Simulation summary

alpha-quartz SiO2 (P3221), C on Si's site next to Sn on Si's site, charge 0, C1 symmetry, local vibrational mode: the 3rd highest of 5, in a phonon gap / DFT-r2SCAN (remark: the structure may be metastable in r2SCAN) / fraction of the mode's kinetic energy localized on the defect's C atom 0.50 / normalized kinetic energy distribution (KED) weight in the mode for a neighboring O atom 1.41 Å away from the defect's C 0.16 / mode KE fraction on one nearby O 0.07 / normalized kinetic energy distribution (KED) weight in the mode for a neighboring O atom 1.39 Å away from the defect's C 0.04 / polar angle θ of the displacement relative to c (defect C) 69 deg
clean (010) face of orthorhombic NiSi (Pnma, shortest axis b), F atom (bonded to N; one of 3 alike) of intact adsorbed NF3, adsorbate coverage of 0.89 per nm² / r2SCAN+rVV10 (remark: the thin slab distorts; the surface is metastable, as it has a lower form; at best metastable, as a reacted form is lower) / interatomic distance between bonded F and N atoms 1.39 angstrom / height relative to the topmost heavy atom of the surface before adsorption 3.0 angstrom